Simulation summary

When Kr (R-3m, #166) is calculated with PET-OMAD-S+D3(BJ) (machine-learned potential), the energy with respect to the hexagonal close-packed structure is -0.35 meV/atom.